- CdSiAs2 [P-4m2]: PBEsol elastic constant C33 104.0 GPa, elastic constant C44 35.48 GPa, Poisson's ratio (Hill average) 0.329, longitudinal speed of sound in a polycrystal 4.427 km/s, transverse speed of sound in a polycrystal 2.235 km/s, elastic Debye temperature 259.0 K
- AgTi4 [I4/mmm]: PBEsol elastic constant C33 158.9 GPa, elastic constant C44 70.55 GPa, Poisson's ratio (Hill average) 0.330, longitudinal speed of sound in a polycrystal 5.461 km/s, transverse speed of sound in a polycrystal 2.749 km/s, elastic Debye temperature 360.0 K